DFT results

| crystal | case | method | remark | overall energy of reaction per atom etched [eV] |
|---|---|---|---|---|
| HfF4 (amorphous) | reaction Hf* + 4 F* + CH3OH(g) → Hf vacancy + HfF3(OCH3)(g) + HF(g) at a top Hf atom (originally bonded to 6 F), surface area of 1.39 nm² per cell | ωB97M-V//r²SCAN+rVV10 | r2SCAN+rVV10 missed its lab check on which materials etch; one site of one small amorphous model | 3.39 |